According to r2SCAN meta-GGA, trigonal MgPbSnSe3 (space group P3m1, No. 156) has a formation energy of -0.80 eV per atom.
According to DFT-LDA, monoclinic Hf2TaSSe5 (space group Cm, No. 8) (remark: doubtful: it includes the strain energy of another functional's geometry) has a formation energy of -1.19 eV per atom.